Crystal, System, Method, Remark, Result
clean Si(001)-2×1 with rebonded SB steps, "reaction PH3(g) → PH2* + H* (dissociative adsorption) at two neighbouring rebonded atoms at a step's foot (bare Si and bare Si), 4.73 nm² cell", HSE06-D3(BJ)//r2SCAN+rVV10, "not checked against measurements; a structure isn't fully relaxed; other bonds change too; the steps were kept buckled, though a level form with spins is lower in some methods", reaction energy (from the separated reactants to the product) -2.64 eV
maldonite (Au2Bi), DFT-r2SCAN optimised crystal structure, PBEsol + Boltzmann transport with a constant mean free path, the same calculation in r2SCAN missed its lab check, ordinary weak-field Hall coefficient at 295 K (negative if electron-like) 2.32 ×10⁻¹⁰ m³/C
aqueous reaction H2O + H6O9Si3 (SMILES O[Si]1(O)O[Si](O)(O)O[Si](O)(O)O1) → Si(OH)3(OSi(OH)2(OSi(OH)3)), "solutes in molecular (undissociated) form, 1 M in pure water, implicit solvation only", PBE0-D3(BJ)/SMD//B3LYP-D4, checked against only a few measurements, Gibbs energy of reaction at 25 °C 18.6 kJ/mol
gaseous MoO(Me-amd), "name: (N,N'-dimethylacetamidinato)oxomolybdenum", PBE0-D3(BJ)//ωB97X-D3(BJ), not checked against measurements; a ground state's spin is unsure, adiabatic electron affinity 0.23 eV; anion vertical detachment energy 0.29 eV